Q: What does r²SCAN ΔSCF give for an Al atom (bonded to 5 O at 1.90 to 1.97 Å and 1 F at 1.91 Å; bonded to the added F; 4.0 Å into the amorphous Al2O3 from the electrode's outer plane) at F on O's site (2.1 Å into the amorphous Al2O3 from the electrode's outer plane) in a stack of TaN(001)/a-Al2O3/TaN(001) stack with 4.8 extra O atoms per nm² (remark: atoms' shifts narrowly missed their lab check; one small model of the interface; the stack has a lower, rebuilt form; the oxide's binding energies are probably too high)?
A: The Fermi-level-referenced Al 2p binding energy (calibrated with one measured line) is 76.12 eV.